Computed values

Calculations on the point defect Cr_In in zinc-blende InP (F-43m, no. 216) with r2SCAN+rVV10 yield a no. of unpaired e⁻ (charge +1) of 2, a no. of unpaired e⁻ (charge 0) of 3, a no. of unpaired e⁻ (charge -1) of 4, a local magnetic moment on the Cr atom in charge state +1, within its PAW sphere of 2.35 μB, a local magnetic moment on the Cr atom in charge state 0, within its PAW sphere of 2.79 μB and a local magnetic moment on the Cr atom in charge state -1, within its PAW sphere of 3.16 μB.
Calculations on the point defect Re_Ga in wurtzite GaN (P6_3mc, no. 186) with r2SCAN (remark: the spin is unsure) yield a no. of unpaired e⁻ (charge +4) of 0.0, a no. of unpaired e⁻ (charge +3) of 1, a no. of unpaired e⁻ (charge +2) of 2, a no. of unpaired e⁻ (charge +1) of 1, a no. of unpaired e⁻ (charge 0) of 0.0 and a local magnetic moment on the Re atom in charge state +3, within its PAW sphere of 0.73 μB.
Calculations on the point defect Pb_Ga in beta-Ga2O3 (4i Wyckoff site, 6 O neighbours, mean distance 2.00 Å) with r2SCAN yield a no. of unpaired e⁻ (charge +1) of 0.0, a no. of unpaired e⁻ (charge 0) of 1, a no. of unpaired e⁻ (charge -1) of 0.0 and a local magnetic moment on the Pb atom in charge state 0, within its PAW sphere of 0.26 μB.
Calculations on the point defect F_i in cubic BN with r2SCAN (remark: the spin is unsure; a lower state may be missing) yield a no. of unpaired e⁻ (charge +1) of 0.0, a no. of unpaired e⁻ (charge 0) of 1, a no. of unpaired e⁻ (charge -1) of 0.0 and a local magnetic moment on the F atom in charge state 0, within its PAW sphere of 0.13 μB.
With r2SCAN, we obtain for interstitial C in zinc-blende GaAs (F-43m) (remark: the spin is unsure; a lower state may be missing) a no. of unpaired e⁻ (charge +1) of 1, a no. of unpaired e⁻ (charge -1) of 1, a local magnetic moment on the C atom in charge state +1, within its PAW sphere of 0.39 μB and a local magnetic moment on the C atom in charge state -1, within its PAW sphere of 0.38 μB.
Calculations on the point defect In_Ta in B-Ta2O5 with r2SCAN yield a no. of unpaired e⁻ (charge 0) of 0.0, a no. of unpaired e⁻ (charge -1) of 1 and a no. of unpaired e⁻ (charge -2) of 0.0.
With r2SCAN, we obtain for the point defect Ru_i in anatase TiO2 (remark: the spin is unsure; a lower state may be missing; the guest may have taken a host atom's site) a no. of unpaired e⁻ (charge +5) of 3, a no. of unpaired e⁻ (charge +4) of 2, a local magnetic moment on the Ru atom in charge state +5, within its PAW sphere of 2.02 μB and a local magnetic moment on the Ru atom in charge state +4, within its PAW sphere of 1.46 μB.
Calculations on Fe on Si's site in alpha-Si3N4 (P31c) (on the 6c site with 4 N neighbours at a mean 1.74 Å) with r2SCAN yield a no. of unpaired e⁻ (charge +2) of 2, a no. of unpaired e⁻ (charge 0) of 4, a no. of unpaired e⁻ (charge -1) of 5, a no. of unpaired e⁻ (charge -2) of 4, a local magnetic moment on the Fe atom in charge state +2, within its PAW sphere of 1.41 μB and a local magnetic moment on the Fe atom in charge state 0, within its PAW sphere of 3.30 μB.
Calculations on the point defect N_i in C-type Dy2O3 with r2SCAN (remark: the spin is unsure; a lower state may be missing; the guest may have taken a host atom's site) yield a no. of unpaired e⁻ (charge -3) of 0.0.
Calculations on the point defect Mo_Ce in ceria (CeO2) (Fm-3m, no. 225) with r2SCAN (remark: the spin is unsure) yield a no. of unpaired e⁻ (charge +2) of 0.0, a no. of unpaired e⁻ (charge 0) of 2 and a local magnetic moment on the Mo atom in charge state 0, within its PAW sphere of 0.87 μB.
With r2SCAN, we obtain for interstitial Cu in wurtzite BeO (P63mc) (remark: the spin is unsure; a lower state may be missing) a no. of unpaired e⁻ (charge +3) of 2, a no. of unpaired e⁻ (charge +2) of 1, a no. of unpaired e⁻ (charge +1) of 0.0, a no. of unpaired e⁻ (charge -1) of 0.0, a local magnetic moment on the Cu atom in charge state +3, within its PAW sphere of 0.91 μB and a local magnetic moment on the Cu atom in charge state +2, within its PAW sphere of 0.62 μB.
Calculations on the point defect As_Al in cubic AlP with r2SCAN yield a no. of unpaired e⁻ (charge +2) of 0.0, a no. of unpaired e⁻ (charge +1) of 1, a no. of unpaired e⁻ (charge 0) of 0.0 and a local magnetic moment on the As atom in charge state +1, within its PAW sphere of 0.10 μB.